Computed values

| compound | symmetry | theory | remark | E_f [eV atom⁻¹] |
|---|---|---|---|---|
| K2TaNbO6 | R3m | DFT-PBEsol | doubtful: it includes the strain energy of another functional's geometry | -2.7 |